At the r²SCAN+rVV10 level, the band of the N-H stretch of weakly hydrogen-bonded NH bonded to three Al (6 modes per cell) on AlN(10-10), with one OH on each top Al and one H on each top N (0.9 nm² cell) (remark: rough for a hydrogen-bonded group) shows an anharmonic wavenumber (Morse estimate) of 3171 cm-1. At the r²SCAN on r²SCAN+rVV10 geometries level, a surface Al atom (bonded to 6 Ni and 4 Al, and to C of the adsorbate; level with the adsorbate-free surface's top heavy atom) beside intact adsorbed CH3 on pristine NiAl (110) facet (coverage = 1.08/nm2) shows a Bader charge of Al (ground state) of 1.78 e and a Bader charge of Al (with the core hole, counting its charge) of 0.29 e.